Computed values

## amorphous In-Ga-Zn oxide (In:Ga:Zn = 1:1:2), O atom (bonded to 1 In, 1 Ga and 1 Zn; 2.75 Å from the defect) at an O vacancy (charge +2; the missing O was bonded to 1 Ga and 3 Zn; nearest metals Zn at 2.2 Å, Zn at 2.3 Å, Zn at 2.3 Å, Ga at 2.7 Å and Zn at 3.2 Å)
DFT (r2SCAN) results
remark: not checked against measurements; a learned potential made the glass; without the cell's charged background, about 0.2 eV higher per unit of positive charge; with the core hole its sign may differ
initial-state O 1s core-level binding energy shift relative to the O average in the defect-free film: 0.05 eV
initial-state oxygen 1s core-electron binding energy minus that of the same atom without the defect: 0.43 eV

## amorphous In-Ga-Zn-O (In:Ga:Zn = 2:1:3), O atom (bonded to 2 In and 2 Zn; to 2 In and 1 Zn without the defect; 2.78 Å from the defect) at interstitial H (charge -1; as a hydroxyl; nearest metals Zn at 2.2 Å, In at 2.4 Å, In at 2.6 Å, Zn at 2.7 Å and Zn at 2.8 Å)
DFT (r2SCAN) results
remark: not checked against measurements; a learned potential made the glass; it may ionize in a larger cell; metals trap two of the electrons, and in HSE06 such forms are almost never as stable as charge +1; without the cell's charged background, about 0.2 eV higher per unit of positive charge; with the core hole its sign may differ
initial-state O 1s core-level binding energy shift relative to the O average in the defect-free film: -0.33 eV
initial-state oxygen 1s core-electron binding energy minus that of the same atom without the defect: -0.57 eV

## amorphous oxide of Ga and Zn in the atomic ratio 5:1, O atom (bonded to 3 Ga; 3.68 Å from the defect) at an O vacancy (charge +2; the missing O was bonded to 3 Ga; nearest metals Ga at 2.1 Å, Ga at 2.6 Å, Ga at 2.7 Å, Ga at 2.9 Å and Ga at 3.8 Å)
DFT (r2SCAN) results
remark: not checked against measurements; a learned potential made the glass; includes a lasting rearrangement of the glass; without the cell's charged background, about 0.2 eV higher per unit of positive charge; with the core hole its sign may differ
initial-state O 1s core-level binding energy shift relative to the O average in the defect-free film: -0.15 eV
initial-state oxygen 1s core-electron binding energy minus that of the same atom without the defect: 0.33 eV

## amorphous In-Ga-Zn oxide (In:Ga:Zn = 3:2:1), O atom (bonded to 2 Ga and 1 Zn; 2.64 Å from the defect) at an O vacancy holding one H (charge +1; as H on metal; the missing O was bonded to 1 Ga and 3 Zn; nearest metals Ga at 1.8 Å, Zn at 2.1 Å, Zn at 2.4 Å, Zn at 2.5 Å and In at 3.2 Å)
DFT (r2SCAN) results
remark: not checked against measurements; a learned potential made the glass; without the cell's charged background, about 0.2 eV higher per unit of positive charge; with the core hole its sign may differ
initial-state O 1s core-level binding energy shift relative to the O average in the defect-free film: 0.50 eV
initial-state oxygen 1s core-electron binding energy minus that of the same atom without the defect: 0.21 eV

## amorphous Ga-Zn oxide (Ga:Zn = 1:1), interstitial H (charge -1)
DFT (r2SCAN) results
remark: not checked against measurements; a learned potential made the glass; without the cell's charged background, about 0.2 eV higher per unit of positive charge; with the core hole its sign may differ; some sites aren't minima in HSE06; some sites include a lasting rearrangement of the glass; most sites probably have a lower form
site-averaged initial-state chemical shift of the O 1s binding energy (mean for neighbouring O atoms up to 4 Å from the defect, relative to their own defect-free values, 34 defect sites): -0.14 eV
defect-induced change in the average initial-state 1s binding energy of the same oxygen atoms within 4 Å of the defect (minimum across 34 sites): -0.29 eV
initial-state O 1s BE shift (avg. over O within 4 Å of the defect vs. same atoms without it, max. of 34 sites): 0.05 eV

## amorphous In-Ga-Zn-O (In:Ga:Zn = 4:1:1), O atom (bonded to 1 In, 1 Ga and 1 Zn; 3.97 Å from the defect) at interstitial H (charge -1; as H on metal; nearest metals In at 1.9 Å, In at 2.0 Å, In at 2.7 Å, In at 2.9 Å and In at 3.5 Å)
DFT (r2SCAN) results
remark: not checked against measurements; a learned potential made the glass; usually not the lowest form at this charge; without the cell's charged background, about 0.2 eV higher per unit of positive charge; with the core hole its sign may differ
initial-state O 1s core-level binding energy shift relative to the O average in the defect-free film: 0.23 eV
initial-state oxygen 1s core-electron binding energy minus that of the same atom without the defect: -0.11 eV

## amorphous In-Ga-Zn-O (In:Ga:Zn = 1:3:2), O atom (bonded to 3 Ga and 1 Zn; 2.98 Å from the defect) at an O vacancy holding two H (charge 0; as two H on metals; the missing O was bonded to 1 Ga and 3 Zn; nearest metals Zn at 1.7 Å, Zn at 2.0 Å, Ga at 2.3 Å, Zn at 2.9 Å and Ga at 3.2 Å)
DFT (r2SCAN) results
remark: not checked against measurements; a learned potential made the glass; with the core hole its sign may differ
initial-state O 1s core-level binding energy shift relative to the O average in the defect-free film: 0.46 eV
initial-state oxygen 1s core-electron binding energy minus that of the same atom without the defect: 0.18 eV

## amorphous In-Zn oxide (In:Zn = 1:2), O atom (bonded to 1 In and 3 Zn; 3.12 Å from the defect) at an O vacancy holding one H (charge +1; as H on metal; the missing O was bonded to 5 Zn; nearest metals Zn at 1.9 Å, Zn at 2.0 Å, Zn at 2.1 Å, Zn at 2.4 Å and Zn at 2.5 Å)
DFT (r2SCAN) results
remark: not checked against measurements; a learned potential made the glass; without the cell's charged background, about 0.2 eV higher per unit of positive charge; with the core hole its sign may differ
initial-state O 1s core-level binding energy shift relative to the O average in the defect-free film: 0.36 eV
initial-state oxygen 1s core-electron binding energy minus that of the same atom without the defect: 0.07 eV

## amorphous oxide of Ga and Zn in the atomic ratio 1:2, O atom (bonded to 1 Ga and 2 Zn; 3.64 Å from the defect) at an O vacancy (charge +2; the missing O was bonded to 1 Ga and 2 Zn; nearest metals Ga at 1.9 Å, Zn at 2.6 Å, Zn at 3.0 Å, Ga at 3.0 Å and Zn at 3.6 Å)
DFT (r2SCAN) results
remark: not checked against measurements; a learned potential made the glass; without the cell's charged background, about 0.2 eV higher per unit of positive charge; with the core hole its sign may differ
initial-state O 1s core-level binding energy shift relative to the O average in the defect-free film: -0.43 eV
initial-state oxygen 1s core-electron binding energy minus that of the same atom without the defect: -0.20 eV

## amorphous In-Ga-Zn-O (In:Ga:Zn = 1:4:1), O atom (bonded to 1 In, 1 Ga and 1 Zn; 3.44 Å from the defect) at an O vacancy with one H 2.0 Å away (charge -1; as H on metal; the missing O was bonded to 1 In and 2 Ga; the metals nearest to the vacant site are Ga at 1.5 Å, In at 1.6 Å, Ga at 2.3 Å, Ga at 3.3 Å and Zn at 3.6 Å)
DFT (r2SCAN) results
remark: not checked against measurements; a learned potential made the glass; metals trap two of the electrons, and in HSE06 such forms are almost never as stable as charge +1; without the cell's charged background, about 0.2 eV higher per unit of positive charge; with the core hole its sign may differ
initial-state O 1s core-level binding energy shift relative to the O average in the defect-free film: -0.26 eV
initial-state oxygen 1s core-electron binding energy minus that of the same atom without the defect: 0.05 eV

## amorphous oxide of In and Ga in the atomic ratio 1:5, O atom (bonded to 3 Ga; 3.58 Å from the defect) at interstitial H (charge +1; as a hydroxyl; nearest metals Ga at 2.4 Å, Ga at 2.6 Å, Ga at 2.7 Å, In at 2.8 Å and In at 2.9 Å)
DFT (r2SCAN) results
remark: not checked against measurements; a learned potential made the glass; without the cell's charged background, about 0.2 eV higher per unit of positive charge; with the core hole its sign may differ
initial-state O 1s core-level binding energy shift relative to the O average in the defect-free film: 0.21 eV
initial-state oxygen 1s core-electron binding energy minus that of the same atom without the defect: -0.03 eV

## amorphous In-Ga-Zn oxide (In:Ga:Zn = 2:1:2), O atom (bonded to 2 In and 1 Ga; 2.77 Å from the defect) at interstitial H (charge -1; as H on metal; nearest metals Ga at 1.6 Å, Ga at 1.9 Å, Zn at 3.1 Å, In at 3.1 Å and Ga at 3.4 Å)
DFT (r2SCAN) results
remark: not checked against measurements; a learned potential made the glass; usually not the lowest form at this charge; includes a lasting rearrangement of the glass; without the cell's charged background, about 0.2 eV higher per unit of positive charge; with the core hole its sign may differ
initial-state O 1s core-level binding energy shift relative to the O average in the defect-free film: -0.13 eV
initial-state oxygen 1s core-electron binding energy minus that of the same atom without the defect: 0.22 eV

## amorphous In-Ga-Zn oxide (In:Ga:Zn = 10:1:1), O atom (bonded to 2 In and 1 Zn; to 3 In and 1 Zn without the defect; 3.00 Å from the defect) at interstitial H (charge +1; as a hydroxyl; nearest metals In at 2.6 Å, In at 2.6 Å, Zn at 2.7 Å, In at 2.8 Å and In at 3.3 Å)
DFT (r2SCAN) results
remark: not checked against measurements; a learned potential made the glass; without the cell's charged background, about 0.2 eV higher per unit of positive charge; with the core hole its sign may differ
initial-state O 1s core-level binding energy shift relative to the O average in the defect-free film: 0.01 eV
initial-state oxygen 1s core-electron binding energy minus that of the same atom without the defect: -0.45 eV

## amorphous oxide of In and Zn in the atomic ratio 2:1, O atom (bonded to 2 In and 2 Zn; 2.72 Å from the defect) at an O vacancy holding one H (charge -1; as H on metal; the missing O was bonded to 4 In; nearest metals In at 2.0 Å, In at 2.2 Å, In at 2.3 Å, In at 2.6 Å and Zn at 3.5 Å)
DFT (r2SCAN) results
remark: not checked against measurements; a learned potential made the glass; it may ionize in a larger cell; metals trap two of the electrons, and in HSE06 such forms are almost never as stable as charge +1; without the cell's charged background, about 0.2 eV higher per unit of positive charge; with the core hole its sign may differ
initial-state O 1s core-level binding energy shift relative to the O average in the defect-free film: -0.17 eV
initial-state oxygen 1s core-electron binding energy minus that of the same atom without the defect: 0.04 eV

## amorphous oxide of Ga and Zn in the atomic ratio 2:1, O atom (bonded to 3 Ga; 3.95 Å from the defect) at interstitial H (charge -1; as H on metal; nearest metals Ga at 1.7 Å, Zn at 1.8 Å, Ga at 2.2 Å, Zn at 3.0 Å and Ga at 3.1 Å)
DFT (r2SCAN) results
remark: not checked against measurements; a learned potential made the glass; usually not the lowest form at this charge; without the cell's charged background, about 0.2 eV higher per unit of positive charge; with the core hole its sign may differ
initial-state O 1s core-level binding energy shift relative to the O average in the defect-free film: 0.98 eV
initial-state oxygen 1s core-electron binding energy minus that of the same atom without the defect: -0.10 eV

## amorphous oxide of In and Zn in the atomic ratio 1:3, O atom (bonded to 4 Zn; 3.19 Å from the defect) at an O vacancy (charge 0; the missing O was bonded to 1 In and 3 Zn; nearest metals In at 1.7 Å, Zn at 1.8 Å, Zn at 2.1 Å, Zn at 2.5 Å and In at 3.3 Å)
DFT (r2SCAN) results
remark: not checked against measurements; a learned potential made the glass; it may ionize in a larger cell; with the core hole its sign may differ
initial-state O 1s core-level binding energy shift relative to the O average in the defect-free film: 0.08 eV
initial-state oxygen 1s core-electron binding energy minus that of the same atom without the defect: 0.00 eV

## non-crystalline Ga2O3, O atom (bonded to 3 Ga; 3.66 Å from the defect) at an O vacancy (charge 0; the missing O was bonded to 3 Ga; nearest metals Ga at 2.1 Å, Ga at 2.1 Å, Ga at 2.3 Å, Ga at 3.0 Å and Ga at 3.2 Å)
DFT (r2SCAN) results
remark: not checked against measurements; a learned potential made the glass; with the core hole its sign may differ
initial-state O 1s core-level binding energy shift relative to the O average in the defect-free film: 0.15 eV
initial-state oxygen 1s core-electron binding energy minus that of the same atom without the defect: 0.08 eV

## low-density a-InGaZnO4 (ρ = 5.53 g/cm³), O atom (bonded to 2 In and 1 Zn; 3.21 Å from the defect) at an O vacancy with one H 2.2 Å away (charge -1; as H on metal; the missing O was bonded to 2 In and 1 Ga; the metals nearest to the vacant site are In at 1.4 Å, In at 1.9 Å, Ga at 2.9 Å, Zn at 3.0 Å and Ga at 3.1 Å)
DFT (r2SCAN) results
remark: not checked against measurements; a learned potential made the glass; it may ionize in a larger cell; metals trap two of the electrons, and in HSE06 such forms are almost never as stable as charge +1; without the cell's charged background, about 0.2 eV higher per unit of positive charge; with the core hole its sign may differ
initial-state O 1s core-level binding energy shift relative to the O average in the defect-free film: -0.54 eV
initial-state oxygen 1s core-electron binding energy minus that of the same atom without the defect: -0.05 eV

## amorphous oxide of In and Ga in the atomic ratio 1:1, O atom (bonded to 2 In and 1 Ga; 2.70 Å from the defect) at an O vacancy (charge 0; the missing O was bonded to 3 In and 1 Ga; nearest metals Ga at 1.6 Å, In at 2.1 Å, In at 2.6 Å, In at 2.6 Å and Ga at 3.6 Å)
DFT (r2SCAN) results
remark: not checked against measurements; a learned potential made the glass; with the core hole its sign may differ
initial-state O 1s core-level binding energy shift relative to the O average in the defect-free film: 0.01 eV
initial-state oxygen 1s core-electron binding energy minus that of the same atom without the defect: 0.27 eV

## amorphous oxide of In and Ga in the atomic ratio 2:1, O atom (of a hydroxyl; neighbours In at 2.18 Å (which has 4 O), In at 2.23 Å (6 O), In at 2.32 Å (7 O); H at 0.980 Å; 0.98 Å from the defect) at interstitial H (charge -1; as a hydroxyl; nearest metals In at 2.6 Å, In at 2.8 Å, In at 2.8 Å, In at 2.8 Å and Ga at 2.8 Å)
DFT (r2SCAN) results
remark: not checked against measurements; a learned potential made the glass; metals trap two of the electrons, and in HSE06 such forms are almost never as stable as charge +1; includes a lasting rearrangement of the glass; without the cell's charged background, about 0.2 eV higher per unit of positive charge; with the core hole its sign may differ
initial-state O 1s core-level binding energy shift relative to the O average in the defect-free film: 0.04 eV
initial-state oxygen 1s core-electron binding energy minus that of the same atom without the defect: 0.57 eV

## amorphous oxide of In and Zn in the atomic ratio 1:5, O atom (bonded to 4 Zn; 3.05 Å from the defect) at an O vacancy holding one H (charge +1; as H on metal; the missing O was bonded to 4 Zn; nearest metals Zn at 1.9 Å, Zn at 1.9 Å, Zn at 2.1 Å, Zn at 2.6 Å and Zn at 3.2 Å)
DFT (r2SCAN) results
remark: not checked against measurements; a learned potential made the glass; without the cell's charged background, about 0.2 eV higher per unit of positive charge; with the core hole its sign may differ
initial-state O 1s core-level binding energy shift relative to the O average in the defect-free film: 0.43 eV
initial-state oxygen 1s core-electron binding energy minus that of the same atom without the defect: 0.12 eV

## amorphous In-Ga oxide (In:Ga = 1:2), O atom (bonded to 2 In and 1 Ga; 3.45 Å from the defect) at interstitial H (charge -1; as H on metal; nearest metals Ga at 1.5 Å, Ga at 2.8 Å, Ga at 3.0 Å, Ga at 3.3 Å and In at 3.4 Å)
DFT (r2SCAN) results
remark: not checked against measurements; a learned potential made the glass; usually not the lowest form at this charge; without the cell's charged background, about 0.2 eV higher per unit of positive charge; with the core hole its sign may differ
initial-state O 1s core-level binding energy shift relative to the O average in the defect-free film: 0.17 eV
initial-state oxygen 1s core-electron binding energy minus that of the same atom without the defect: 0.10 eV

## amorphous In-Ga-Zn-O (In:Ga:Zn = 5:1:3), O atom (bonded to 2 In and 2 Zn; 2.39 Å from the defect) at interstitial H (charge -1; as a hydroxyl; nearest metals In at 2.5 Å, In at 2.5 Å, Zn at 2.5 Å, In at 2.6 Å and In at 2.7 Å)
DFT (r2SCAN) results
remark: not checked against measurements; a learned potential made the glass; it may ionize in a larger cell; metals trap two of the electrons, and in HSE06 such forms are almost never as stable as charge +1; includes a lasting rearrangement of the glass; without the cell's charged background, about 0.2 eV higher per unit of positive charge; with the core hole its sign may differ
initial-state O 1s core-level binding energy shift relative to the O average in the defect-free film: -0.20 eV
initial-state oxygen 1s core-electron binding energy minus that of the same atom without the defect: -0.14 eV

## amorphous oxide of In and Zn in the atomic ratio 5:1, O atom (bonded to 3 In and 1 Zn; 3.29 Å from the defect) at an O vacancy (charge +2; the missing O was bonded to 3 In; nearest metals In at 2.3 Å, In at 2.5 Å, In at 3.0 Å, In at 3.6 Å and In at 3.7 Å)
DFT (r2SCAN) results
remark: not checked against measurements; a learned potential made the glass; includes a lasting rearrangement of the glass; without the cell's charged background, about 0.2 eV higher per unit of positive charge; with the core hole its sign may differ
initial-state O 1s core-level binding energy shift relative to the O average in the defect-free film: 0.55 eV
initial-state oxygen 1s core-electron binding energy minus that of the same atom without the defect: -0.32 eV